Calculated properties

Formula, Space group, Case, Theory, Remark, Result
CdSn₅O₆, "Pmm2, no. 25", -4.5% biaxial strain in the (001) plane, LDA, -, DOS near EF (about ±0.4 eV) 0.130 states/eV per atom; strain energy Es 39.80 meV atom⁻¹; avg. in-plane stress (+ = tension) -9.746 GPa
TiWN₂, "P6̄m2, no. 187", P-6m2 order with 8% unlike pairs, MS2, -, DOS near EF (about ±0.4 eV) 0.541 states/eV per atom
HgBa₂Ca₂Zn₃O₈, "P4/mmm, no. 123", +0.8% uniaxial strain along [100], r2SCAN, -, DOS near EF (about ±0.4 eV) 0.120 states/eV per atom
Zr₃Mo₂AlN₆, "P3m1, no. 156", -, r2SCAN+SOC, -, DOS near EF (about ±0.4 eV) 0.341 states/eV per atom
Mn₂AsCl, "P4mm, no. 99", +2.4% biaxial strain in the (001) plane, LDA, doubtful, DOS near EF (about ±0.4 eV) 0.389 states/eV per atom
Rh₅B₄, "P6₃/mmc, no. 194", -, AM05, -, DOS near EF (about ±0.4 eV) 0.329 states/eV per atom
WMoSe₂Te₂, "Pm, no. 6", +5.4% shear strain between [100] and [010], PBE, -, DOS near EF (about ±0.4 eV) 0.307 states/eV per atom
Pt4Bi7Sb, R3, +1.8% shear strain between [1-100] and [11-20], PBE, -, DOS near EF (about ±0.4 eV) 0.388 states/eV per atom; strain energy Es 0.788 meV atom⁻¹; shearing stress 0.510 GPa
WS3, P6/mmm, -, PBEsol, -, DOS near EF (about ±0.4 eV) 0.518 states/eV per atom
TiMoS₅, "Pmn2₁, no. 31", at 2 GPa, RPBE, -, DOS near EF (about ±0.4 eV) 0.569 states/eV per atom
Mo₃C, "Pnma, no. 62", -, LAK, -, DOS near EF (about ±0.4 eV) 0.522 states/eV per atom
HfZr₂NbO₈, "Pmm2, no. 25", -, PBE, doubtful, DOS near EF (about ±0.4 eV) 0.260 states/eV per atom
NbW₃S₈, "P6̄m2, no. 187", -, GFN1-xTB (tight binding), -, DOS near EF (about ±0.4 eV) 0.263 states/eV per atom; Hill-averaged shear modulus GH 27.70 GPa; Hill-averaged Young's modulus 72.05 GPa; elastic stiffness coefficient c11 180.0 GPa; elastic stiffness coefficient c12 40.97 GPa; elastic stiffness coefficient c13 14.51 GPa
Tl5Te3, I4/mcm, +2% biaxial strain in the (100) plane, rev-vdW-DF2, -, DOS near EF (about ±0.4 eV) 0.345 states/eV per atom
Ta₅TiC₆, "C2/m, no. 12", "+2.4% biaxial strain in the (001) plane, other dimensions held", PBE, -, DOS near EF (about ±0.4 eV) 0.318 states/eV per atom
Ge3As4, P63/m, -, LDA, -, DOS near EF (about ±0.4 eV) 0.281 states/eV per atom
HfZr₂Ti₃N₆, "P3m1, no. 156", "+1% biaxial strain in the (11-20) plane, other dimensions held", PBE, -, DOS near EF (about ±0.4 eV) 0.395 states/eV per atom; strain energy Es 3.923 meV atom⁻¹; avg. in-plane stress (+ = tension) 5.892 GPa
Ag₂ZnIn₂S₅, "P3m1, no. 156", +1.5% biaxial strain in the (0001) plane, LDA, -, DOS near EF (about ±0.4 eV) 0.327 states/eV per atom
Ti₂TaVSe₈, "Cmm2, no. 35", -, r2SCAN, -, DOS near EF (about ±0.4 eV) 0.414 states/eV per atom; spin polarization near the Fermi level 57.43 %; max. atomic spin moment ms 1.714 μB
Nb₂Sn₂S₆TeSe, "P3m1, no. 156", -, PBE, -, DOS near EF (about ±0.4 eV) 0.384 states/eV per atom
Hg₆SeTe₅, "Cmmm, no. 65", on the lattice of Cd6SeTe5, PBEsol, -, DOS near EF (about ±0.4 eV) 0.487 states/eV per atom
TiPdSi₂, "Pmc2₁, no. 26", +2% biaxial strain in the (010) plane, PBE, -, DOS near EF (about ±0.4 eV) 0.568 states/eV per atom; strain energy Es 5.535 meV atom⁻¹; avg. in-plane stress (+ = tension) 2.835 GPa
ordered HfSe₁.₂₅Te₀.₇₅, "Cm, no. 8", Cm order with 54% unlike pairs, optB88-vdW, -, DOS near EF (about ±0.4 eV) 0.171 states/eV per atom
Ir₂CoAl₃, "C2/m, no. 12", "+2.4% uniaxial strain along [010], other dimensions held", PBE, doubtful, DOS near EF (about ±0.4 eV) 0.343 states/eV per atom; spin polarization near the Fermi level 14.97 %